DFT results

Within LAK, La2NiGa10 (I4/mmm) (at the r2SCAN equilibrium geometry) is found to have a resistivity–mean free path product for transport along a, constant-λ approximation of 24.3 ×10⁻¹⁶ Ω m², a resistivity–mean free path product for transport along c, constant-λ approximation of 72.6 ×10⁻¹⁶ Ω m² and a product of bulk resistivity and electron mean free path ρ0λ (constant λ, conductivity averaged over directions) of 31.2 ×10⁻¹⁶ Ω m².

The (110) APB in boron arsenide (BAs) (F-43m) (after lateral sliding from ideal registry, at +3% strain along the plane normal, accounting for work done against the constant tensile load) was studied in DFT-r2SCAN (remark: not checked against measurements), where its fault energy per unit area equals 306 mJ/m².

Within r2SCAN with HSE06 band edges, a Re_Si center in disilicon dinitride oxide (Si2ON2) (Cmc21) (remark: a further charge may be stable) is found to have an upper limit of the stable charge-state range of 2 e.

The reaction PH2* → PH* + H* (decomposition of an adsorbed fragment; the group's H moves to a surface As atom that is three or more bonds from its site, and its P atom bonds to a surface Ga atom that is two bonds from its site) at two bonded surface atoms (Ga-PH2 and As-H) on otherwise clean GaAs(110) surface (slab model with a 1.35 nm² lateral cell) was studied in RPBE//r2SCAN+rVV10 (remark: r2SCAN+rVV10 missed its lab check on barriers), where its reaction barrier equals 1.81 eV and its energy barrier of the reverse step equals 0.47 eV.

Within rev-vdW-DF2, BOH* dissociation to OH* + B* at the (0001) surface of ruthenium (remark: not checked against measurements) is found to have a reaction energy for separately adsorbed reactants and products of 1.02 eV.

Within rev-vdW-DF2, CH3C(O)N* dissociation to CH2C(O)N* + H* at the (111) surface of copper is found to have a transition-state C–H bond length for the bond being broken of 2.04 Å, an imaginary frequency of the transition state (magnitude, rigid slab) of 231 cm^-1, a net Bader charge of the adsorbate at the transition state of -1.25 e and a zero-point energy correction to the forward activation energy of -0.19 eV.

An In atom (bonded to 5 O; 2.84 Å from the defect) at an O vacancy (charge 0; the missing O was bonded to 3 In; nearest metals In at 1.7 Å, In at 1.8 Å, In at 2.8 Å, In at 3.3 Å and In at 3.7 Å) in non-crystalline In-Zn oxide of metal composition In:Zn = 2:1 was studied in HSE06 on r2SCAN geometries (remark: such values missed their lab check, which had only other elements; a learned potential made the glass), where its QCC C_Q for In-115 equals 347 MHz.

Within DFT-HSE06, a vacancy of Se in free-standing monolayer WSe2 (2H) under 2% biaxial compression (remark: not checked against measurements) is found to have an uncharged defect formation energy with solid selenium as the reservoir of 2.47 eV, an E_f (q = 0, W-rich) of 1.52 eV and an E_f (q = 0, Se-rich) of 2.47 eV.

The reaction Mo(CO)6 → Mo(CO)5* + CO at a full inhibitor layer of hexafluoroacetylacetone (enol) (bound by Hhfac + OH* → C5HO2F6* + H2O; 2.7 per nm²), less one molecule per cell, on amorphous Al2O3 with 7.2 OH per nm² (1.11 nm² cell, gas at 10 Pa) was studied in transition-state theory on HSE06-D3(BJ)//r2SCAN+rVV10 (remark: not checked against measurements; an unconfirmed saddle; one patch of a glass that a learned potential made; the slab has a lower form; with estimated vibrations), where its log10 of the net turnover frequency in s⁻¹ at 150 °C, neglecting competing reactions equals -21.2, its log10 of the net turnover frequency in s⁻¹ at 250 °C, neglecting competing reactions equals -17.2 and its log10 of the net turnover frequency in s⁻¹ at 350 °C, neglecting competing reactions equals -14.5.

Within DFT (LDA), antiparallel bilayer SnS2 sliding from AbC AcB to AbC BaC stacking (compressive normal stress of 4 GPa across the layers, letters run bottom to top, capital letters denote anions) (remark: not checked against measurements) is found to have a shear DW energy (FK model) of 1.387 eV/nm, a FK-model line energy of a tensile stacking boundary of 2.250 eV/nm and a width of a tensile stacking boundary according to the Frenkel-Kontorova model of 3.08 nm.

adsorbed Ag cluster of size n = 4 on W(110) (adsorption only, no surface reaction) was studied in DFT-PBEsol (remark: the same calculation in r2SCAN+rVV10 missed its lab check), where its energy of the heaped or upright form less the flat-lying form equals 0.96 eV.

An Al_Hf center in m-hafnium dioxide (spin magnetic moments of 1 and 0 μB in charge states 0 and -1, respectively) was studied in DFT-HSE06 (remark: the same atoms are lower as another defect; the host also self-traps holes; from an extrapolated curve; such barriers missed their lab check, and real ones can be far lower), where its hole capture barrier Eb (classical, CCD, initial charge state q = -1) equals 0.02 eV and its Eb (Marcus), hole capture, q = -1 equals 0.03 eV.

NH2 adsorbed on Mo(110) precovered with 1.1 PhEt per nm² (1.75 nm² cell, PhEt: ethylbenzene) was studied in rev-vdW-DF2 (remark: this method missed its lab check on clean surfaces), where its formation energy relative to NH3(g) and H2(g) equals -1.20 eV.

A C atom (bonded to 1 H at 1.11 Å and 3 Si at 1.90 to 1.91 Å; bonded to the added H; 3.6 Å into the 4H-SiC from the interface at the Si face (0001) of 4H-SiC) at interstitial H (charge +1; 4.5 Å into the 4H-SiC from the interface at the Si face (0001) of 4H-SiC) in a stack of SiO2 on the basal planes of 4H-SiC was studied in DFT-HSE06 (remark: one small model of the interface), where its ground-state C partial charge from intrinsic atomic orbitals equals -0.91 e.

A Zn atom (bonded to 4 O at 1.88 to 2.20 Å) in InGaZnO4 in the amorphous state (melt-quench model no. 5, without defects) was studied in DFT-r2SCAN (remark: such values missed their lab check; a learned potential made the glass), where its ⁶⁷Zn quadrupole coupling constant (C_Q) equals 33.4 MHz and its electric field gradient asymmetry parameter equals 0.87.

Within LAK on r2SCAN geometries, an O atom (bonded to 1 Ga and 3 Zn; 3.82 Å from the defect) at interstitial H (charge +1; as a hydroxyl; nearest metals Zn at 2.3 Å, Zn at 2.4 Å, Zn at 2.5 Å, Zn at 2.7 Å and Zn at 3.0 Å) in amorphous Ga-Zn oxide (Ga:Zn = 1:5) (remark: such values missed their lab check; a learned potential made the glass) is found to have a ¹⁷O quadrupolar coupling constant C_Q of 3.24 MHz.

The etch step (*N)2(*NH)Si(NH2) + HF(g) → (*N)2SiF(NH2)···*NH2 (HF adding across the Si-N back bond (to *NH), with a neighbouring group of the surface as the proton's relay) on Si3N4(0001) (β phase) covered by NH2 at 6.0 per nm² and NH at 6.0 per nm² (periodic surface cell, 1.50 nm² in area) was studied in r2SCAN+rVV10 (remark: this method missed its lab check on barriers), where its intrinsic barrier from the adsorbed state equals 1.30 eV, its transition-state energy vs. reactants at infinite separation equals 0.50 eV and its Eb,rev equals 0.28 eV.

A Zn atom (bonded to 4 O; 3.67 Å from the defect) at an O vacancy (charge 0; the missing O was bonded to 3 Ga; nearest metals Ga at 1.5 Å, Ga at 1.7 Å, Ga at 2.7 Å, Zn at 3.1 Å and Zn at 3.2 Å) in amorphous Ga-Zn oxide (Ga:Zn = 1:1) was studied in HSE06 on r2SCAN geometries (remark: such values missed their lab check; a learned potential made the glass), where its ⁶⁷Zn quadrupole coupling constant (C_Q) equals 16.8 MHz.

A Zn atom (neighbours O at 1.92, 1.97 and 1.98 Å; H at 1.68 Å; nearest metal Ga at 3.04 Å; 1.68 Å from the defect) at interstitial H (charge -1; as H on metal; nearest metals Zn at 1.7 Å, In at 2.0 Å, In at 2.6 Å, Zn at 3.0 Å and Ga at 3.1 Å) in amorphous In-Ga-Zn oxide (In:Ga:Zn = 1:2:1) was studied in LAK ΔSCF on r2SCAN geometries (remark: not checked against measurements; a learned potential made the glass; usually not the lowest form at this charge; without the cell's charged background, about 0.2 eV higher per unit of positive charge), where its Zn 2p chemical shift in binding energy, referenced to the average of all Zn sites in the defect-free film equals 0.06 eV.

gaseous RuH2F (name: fluorodihydridoruthenium) was studied in CCSD(T)//ωB97X-D3(BJ) (remark: not checked against measurements), where its vertical detachment energy of the anion equals 2.08 eV.

Within DFT-r2SCAN, Sn-substituted 4H-SiC (P63mc, dopant concentration 3.8×10²⁰ cm⁻³, 0.781% of C positions) (r2SCAN cell dimensions of the dopant-free crystal, periodic neutral dopants, h site 4-fold coordinated by Si, local point group 3m, spin-orbit effects excluded) (remark: the same calculation in HSE06 missed its lab check; another form is close in energy, and other methods may prefer it; other states lie between the host-like edges) is found to have a calculated dopant-induced band-gap change ΔEg between host-derived band edges of 0.046 eV.

Within rev-vdW-DF2, Rh-substituted C54-TiSi2(111) (Si-terminated, one Si → Rh, site depth 0.6 Å) (c > b > a cell setting, Rh does not stay on the site when relaxed) (remark: the clean surface is partly reconstructed; metastable, as a structure with a displaced host atom lies lower) is found to have a Δz of Rh from the topmost clean-surface atoms (positive outward) of -1.66 Å, a shift of Rh from its lattice site of 1.07 Å, a Rh–Si NN distance of 2.27 Å, a Rh–Ti NN distance of 2.56 Å, a Bader net atomic charge Q(Rh) of -1.66 e and a maximum host-atom displacement Δr_max of 0.32 Å.

Within r2SCAN-D4//ωB97X-D3(BJ), the gas-phase reaction Si(CH3)2(N(CH3)2)2 + SiH3OH → Si(CH3)2(OSiH3)(N(CH3)2) + HN(CH3)2 (second reactant: a molecular model of a lone silanol, in its smallest model; surface modeled: silica) (remark: not checked against measurements) is found to have an enthalpy change of the reaction at 298 K of -68.3 kJ/mol.

Within HSE06 ΔSCF on r2SCAN+rVV10 geometries, a surface Zr atom (bonded to 6 O, and to O of the adsorbate; 1.6 Å below the adsorbate-free surface's top heavy atom) beside the adsorbed product of the step OH* + MeSO3H → O3SMe* + H2O on hydroxylated monoclinic ZrO2(-111), with 4.5 bridging OH per nm² (coverage 0.75 per nm²) (remark: its lab check passed, but had no case like this; its calibration, in a metal, may not carry over; the product may have lower forms; less sure for a transition metal in a compound) is found to have a Zr 3d5/2 BE (vs. E_vac of the adsorbate-free surface, one-point calibration to experiment) of 185.85 eV.

α-PbO2-type TiO2 with 1 Ba for Ti and 2 F for O in 16 formula units (lowest arrangement found, stress-free) was studied in r2SCAN+rVV10 (remark: this method missed its lab check; the rutile cell is partly reconstructed; the rutile cell can't hold a distortion that may lower it; the α-PbO2-type cell is partly reconstructed; these methods wrongly put other TiO2 phases below rutile; the α-PbO2-type cell's phonons weren't tested), where its ΔE vs. rutile equals -61.3 meV per formula unit.

Within transition-state theory on rev-vdW-DF2//r2SCAN+rVV10, the reaction O-H* + MoCl5 → O-MoCl4* + HCl at a full inhibitor layer of CF3COOH (bound by CF3COOH + OH* → C2O2F3* + H2O; 3.4 per nm²), less one molecule per cell, on amorphous SiO2 film surface with an areal OH density of 4.1/nm² (1.45 nm² surface unit cell, gas-phase pressure of 10 Pa) (remark: not checked against measurements; one patch of a glass that a learned potential made; the slab has a lower form; with estimated vibrations) is found to have an Arrhenius activation energy of the surface reaction starting from the adsorbed state at 400 °C of 0.98 eV, a log10 of the first-order rate constant for reaction of the adsorbed species, in s⁻¹, at 400 °C of 4.5, a log10 of the rate constant of the reverse reaction in s⁻¹ at 400 °C of 8.9 and a base-10 logarithm of the reactive sticking coefficient, 400 °C of -8.8.

Within HISS, a Ge dangling bond (backed by three Ge) near the interface of Al2O3 on Ge(001) (0.7 Å into the Ge from interface 1, the upper (001) face of Ge against Al2O3, total charge +1, reaction: Ge-H → bare Ge + H in a nearby bond) (remark: one path at one site in one model; the bonds that change differ from those named; an end point may not be fully relaxed; more than one step, with one saddle converged; not checked against measurements) is found to have an ETS − EFS of 0.13 eV.

An As_Ga center in gallium antimonide (GaSb) was studied in r2SCAN+rVV10 with HSE06 band edges (remark: an unsure finite-size correction; a charge may not be stable; spin-orbit coupling matters here, and is left out), where its double donor level (+2/+1) above Ev equals 0.05 eV and its double donor level (+2/+1) below Ec equals 0.83 eV.

One N2 molecule in a-Si:H with 10 at.% H (H12Si108 model) (bottleneck of one supercell, 11-atom Si ring, centered 1.28 Å from the nearest atom of the pristine host, shortest guest–host distance 2.22 Å for N···H) was studied in r2SCAN+rVV10 (remark: not checked against measurements; a learned potential made the glass; for the intact gas, which may also react with the glass; the gas is partly an ion, which semilocal DFT favours), where its permeation energy barrier ΔE_perm (top of the easiest pathway through the glass, with the free gas as zero) equals 2.55 eV, its energy barrier for diffusion along the easiest path through the glass (highest point minus lowest-energy site) equals 2.12 eV and its zero-point vibrational energy correction to the permeation barrier height equals 0.05 eV.

LuNiSi2 (Cmcm) (r2SCAN-optimized geometry with lattice parameters a < c < b) was studied in r2SCAN + Boltzmann transport with a constant mean free path (remark: this method missed its lab check), where its single-band carrier concentration at 295 K from the absolute value of the mean RH equals 3.55 ×10²² cm⁻³ and its 295 K Hall mobility per nm of MFP equals 1.24 cm²/(V s).

Within optB88-vdW//r2SCAN+rVV10, the reaction MoO2Cl2 → MoOCl2* + O* at a full inhibitor layer of (dimethylamino)trimethylsilane (bound by SiMe3(NMe2) → SiC5H14N* + ½ H2; 2.0 per nm²), less one molecule per cell, on clean (0001) surface of cobalt (1.47 nm² of surface per supercell) (remark: not checked against measurements) is found to have an ETS − E(separated reactants) of -2.06 eV, a transition-state energy relative to the adsorbed state of 0.51 eV, an inhibitor-induced shift in transition-state energy (inhibited minus uninhibited surface, each at its best site) of -0.55 eV and a reaction energy to the adsorbed products, relative to the separated reactants of -2.09 eV.

gaseous Ge(allyl)Me3⁺ (doublet, cation of: (allyl)trimethylgermane) was studied in ωB97X-D3(BJ), where its min. Ge-C distance (centre to ligand) equals 1.927 Å, its maximum centre-to-ligand Ge–C distance equals 3.581 Å, its smallest carbon–germanium–carbon angle equals 116 °, its ∠(C–Ge–C)_max equals 117 °, its smallest C-Ge-allyl angle equals 86 degrees and its largest C-Ge-allyl angle equals 122 degrees.